Calculated properties

* rhombohedral Sr2PtNi3 intermetallic [R-3m]: r²SCAN average DOS within approximately ±0.2 eV of the Fermi level 0.816 states/eV per atom, Voigt–Reuss–Hill shear modulus 37.82 GPa, Hill-averaged Young's modulus 100.3 GPa, elastic stiffness coefficient c11 145.3 GPa, elastic stiffness coefficient c12 68.74 GPa, elastic stiffness coefficient c13 71.80 GPa
* orthorhombic Ni2CuSn intermetallic [Ama2], at 4 GPa: HSE average DOS within approximately ±0.2 eV of the Fermi level 0.363 states/eV per atom